Q: What does RPBE give for silver self-diffusion along the Σ9 (221) symmetric grain boundary ([1-10] tilt axis) in fcc silver (remark: the same calculation in r2SCAN missed its lab check)?
A: The formation energy of the Ag vacancy is 0.42 eV and the formation energy of the Ag self-interstitial is 0.72 eV.